First-principles data

Within r2SCAN, Sr2Pt2Al (Fdd2) is found to have an unscreened intraband plasma energy of 2.64 eV, an unscreened plasma energy (minimum over polarisation directions) of 2.03 eV, a first (lowest) plasmon energy of 11.39 eV, a Q_LSP (−ε′/ε″) at 633 nm of 0.45, a percentage of solar radiation absorbed by an opaque slab of 42 % and a fraction of daylight transmitted by a 10-nm-thick film of 38 %.
Within r2SCAN, Hf3IrAl3Ge2 (P-62m) is found to have an unscreened intraband plasma energy of 3.36 eV, an unscreened plasma energy (minimum over polarisation directions) of 2.42 eV, a first (lowest) plasmon energy of 18.52 eV, a percentage of solar radiation absorbed by an opaque slab of 47 %, a fraction of daylight transmitted by a 10-nm-thick film of 19 % and a hyperbolic bandwidth of 0.00 eV.